Calculated properties

According to DFT-HSE06, a Si dangling bond back-bonded to three O atoms near the SiO2/Si(111) interface (4.8 Å into the amorphous SiO2 from interface 2) (remark: one site in one model; this method missed its lab check) has an E(+1/0) − EV, with EV of Si of 0.01 eV.
According to DFT-r2SCAN, an O vacancy near the interface of HfO2/SiO2 on Si(110) (1.6 Å into the amorphous SiO2 from interface 2, the first interface of SiO2 with HfO2, at a site bonded to 2 Si) (remark: one site in one model; one charge is only metastable; not converged with the cell's size; the same calculation in HSE06 missed its lab check) has an E(+2/0) − EV, with EV of Si of -1.13 eV and an E(+1/0) − EV, with EV of Si of -2.43 eV.